DFT (PBEsol) predicts that Fe₃OsRu₂Ta₃Zn₃ (space group Imm2) has an average distance d_avg from Os to the 8 nearest atoms of 2.610 Å.
hybrid DFT (HSE06) predicts that Li3Nb3FeOs2Sn3 (space group Imm2) has an average distance d_avg from Os to the 8 nearest atoms of 2.724 Å.